DFT results

formula, space group, method, shear modulus [GPa], modulus of elasticity in tension [GPa]
Ca₂GaPN₄, I-4, DFT-r2SCAN, 65, 168
Li2SrCaAl6N8, P42/m, DFT-r2SCAN, 94, 231
Ti₂Ru₄SnSi, I4₁/amd, r2SCAN+rVV10, 137, 346
PtSbTe, P213, DFT-r2SCAN, 44, 114
Ga7GeTcSi7O28, P1, DFT-r2SCAN, 64, 164
Al₂₃O₇, P3m1, r2SCAN+rVV10, 70, 175
VW₆MnZn₈Al₁₆, Pm, r2SCAN+rVV10, 108, 263
Ag₂PdCl₄, Pbca, r2SCAN+rVV10, 7, 19